langasite-type Ca$_3$Ga$_3$Si$_2$TaO$_{14}$, N$_{\mathrm{O}}$ defect (next to 1 Ga and 1 Si), 1 out of 28 / DFT-r2SCAN / calculated largest gap near E$_F$ 2.466 eV / calculated electronic gap between occupied and empty levels 1.816 eV
CaTlTeI (R3m), neutral Ca vacancy, 28-atom cell / DD-RSH-CAM (remark: doubtful: the k-mesh, or the interpolation on it, may be too coarse) / total spin moment per cell 2 Bohr magnetons / maximum local spin moment 0.364 Bohr magnetons
AuAsTe (Pca21) / PBE0-1/3+SOC / calculated largest gap near E$_F$ 1.311 eV / calculated electronic gap between occupied and empty levels 1.311 eV
Ti$_2$MoSb (No. 123), Ta$_{\mathrm{Ti}}$ defect, 1 out of 16 / DFT-r2SCAN / mean density of states in a window of roughly ±0.4 eV centred on E$_F$ 0.644 states/eV per atom
Ba$_2$InTe$_4$ (No. 11), (100) slab, 7.8 Å thick layer / DFT-r2SCAN / mean density of states in a window of roughly ±0.2 eV centred on E$_F$ 0.098 states/eV per atom
Au6CuInSn8 (P-3m1), neutral Au interstitial, 48-atom cell / DFT-r2SCAN / mean density of states in a window of roughly ±0.4 eV centred on E$_F$ 0.340 states/eV per atom
ordered W0.5Mo0.5CuAl4 (No. 149), substitutional In impurity at the Al site (next to 6 Al, 3 Cu and 3 W), 1 in every 24 substituted / DFT-r2SCAN / mean density of states in a window of roughly ±0.4 eV centred on E$_F$ 0.544 states/eV per atom
MgTaRh2 (P4/mmm) / MACE-MPA-0 (machine-learned potential) / formation energy from the elements -0.59 eV per atom